DFT results

CoSeCl [C2/m] / r²SCAN+rVV10 / density: 5.09 g/cc / energy relative to the most stable decomposition products: 72 meV per atom / cohesive energy per atom: 3.65 eV atom⁻¹
Sc3CuAl3Si2 [P-62m] / r2SCAN / maximum zone-center phonon frequency without the nonanalytic correction: 354 cm^-1 / wavenumber of the softest optical phonon: 156 cm^-1 / r.m.s. frequency √⟨ω²⟩ of the vibrational modes: 251.3 cm^-1
V6Mo [R-3], (10-10) surface / r2SCAN / WF: 4.38 eV
Co4MnS8 [C2/m] / Boltzmann equation in r²SCAN / off-diagonal share of the lattice thermal conductivity at 300 K from r2SCAN Boltzmann transport: 2.47 % / ⟨Γ/ω⟩ (phonon BTE, r2SCAN, 300 K): 0.80 %
Sr5Ta2O10 [P2_1] / DD-r²SCANH with spin-orbit coupling / excess of the smallest direct bandgap over the fundamental bandgap at the DD-r2SCANH level: 0.02 eV
Li6Mg [R-3], (10-10) slab / r2SCAN / surface formation energy: 0.56 J m⁻²
Ga3BN4 [Cm], (010) slab / r2SCAN / VBM depth below vacuum: 5.63 eV
Sr7Au5 [C2/m] / r²SCAN+rVV10 / magnetization M: 0.00 μ_B/atom
YPSe4 [P-1] / vdW-DF-cx / volume per atom: 26.1 Å3/atom
CrHf2O6 [P-1], temperature: 300, mass of: Hf, mass: 91.2 / Boltzmann equation in r²SCAN+U, with Hf's mass set to 91.2 (remark: without scattering by spins) / κl,avg (300 K, BTE, r2SCAN+U, mass of one element modified): 12.43 W/m·K / κL along the highest-κL direction with one element's mass modified (BTE, r²SCAN+U, 300 K): 14.65 W/m·K / lowest directional κL at 300 K (r2SCAN+U, phonon BTE, one element's mass altered): 9.70 W/m·K / ratio of highest to lowest directional lattice thermal conductivity at 300 K from the Boltzmann transport equation with r2SCAN+U and a modified atomic mass for one element: 1.51 / average κL without isotope scattering at 300 K (r2SCAN+U BTE, one element's mass changed): 12.46 W/m·K / r²SCAN+U phonon BTE thermal conductivity in the a direction at 300 K with a modified mass for one atomic species: 14.38 W/m·K
ScCrSbO6 [Cc] / r²SCAN+U / magnetization M: 0.22 μ_B/atom
YTaB4 [P6/mmm], non-spin-polarized / r2SCAN / calculated energy band gap: 0.00 eV
KSi2O3N [P6322] / r2SCAN / magnetization M: 0.00 μ_B/atom
K2GeSe3 [P-1] / HSE06 / calculated smallest direct band-gap energy Eg,dir: 2.76 eV
CaGaSn [P6_3/mmc], (0001) slab / r²SCAN+rVV10 / surface formation energy: 0.89 J m⁻²
PtCu7 [Fm-3m] / r2SCAN / density: 11.04 g/cc / energy relative to the most stable decomposition products: -7 meV per atom / cohesive energy per atom: 4.21 eV atom⁻¹ / N(EF): 0.24 per eV per atom
AlTe [R3m] / HSE06+D3 / calculated energy band gap: 1.16 eV
Th2Ge [I4/mcm] / r2SCAN / magnetization M: 0.00 μ_B/atom
MnTiO3-II / Boltzmann equation in r²SCAN+U / relative contribution of phonon coherences to the lattice thermal conductivity at 300 K (BTE, r2SCAN+U): 7.31 % / average frequency-normalised phonon broadening at 300 K from r2SCAN+U Boltzmann transport calculations: 2.30 %
TbOsB2 [Pnma] / linear response in r²SCAN / electron-phonon coupling strength: 0.60
Mn2ScO6 [P4_2/mnm], temperature: 300 / Boltzmann equation in PET-OMat, on a structure that the potential relaxed and DFT didn't (remark: without scattering by electrons or spins) / directionally averaged lattice contribution to the thermal conductivity at 300 K (MLFF + BTE): 9.92 W/m·K / largest principal value of the lattice thermal conductivity tensor at 300 K (machine learning interatomic potential, phonon BTE): 11.08 W/m·K / lattice thermal conductivity along the least conductive direction at 300 K (BTE, machine-learned potential): 9.34 W/m·K / max-to-min anisotropy ratio of the phonon thermal conductivity at 300 K from BTE calculations with a machine-learned force field: 1.19 / mean phonon thermal conductivity κph at 300 K for isotopically pure material (Boltzmann transport, machine-learned force field): 9.93 W/m·K / a-axis lattice thermal conductivity at 300 K (BTE, machine-learned potential): 9.34 W/m·K
Ag2GaAlO4 [C2/m] / r2SCAN / shear modulus: 55 GPa / Young modulus: 150 GPa
La2SeCl2 [R-3m] / r²SCAN+D4 / density: 4.80 g/cc / energy relative to the most stable decomposition products: 25 meV per atom / N(EF): 0.45 per eV per atom
Y3AlO6 [Cmc2_1] / r2SCAN / density: 4.96 g/cc / energy relative to the most stable decomposition products: 15 meV per atom / cohesive energy per atom: 7.04 eV atom⁻¹